DFT results

* CuGa3As2Te2 in P-4m2, (114) surface: DFT-r2SCAN (remark: on (114), next to Ga and Te) r2SCAN activation energy for H2 dissociation from the gas phase 0.863 eV, r2SCAN transition-state energy for H2 dissociation 0.86 eV, r2SCAN final-state (FS) energy of H2 split into neighbouring adsorbates 0.42 eV